Simulation summary

BrF2Na (space group #194)
functional: GGA-PBEsol
V/N: 18.3 Å3/atom

Ga3AlAs2Sb2 (space group Pmm2), +0.8% biaxial strain in the (100) plane
functional: rev-vdW-DF2
remark: doubtful: the cell isn't fully relaxed
V/N: 27.2 Å3/atom

B2 CoAl (space group Pm-3m), +3% biaxial strain in the (111) plane
functional: HSE06
V/N: 11.6 Å3/atom

HfTi2NbN4 (space group P3m1)
functional: revTPSS
V/N: 10.4 Å3/atom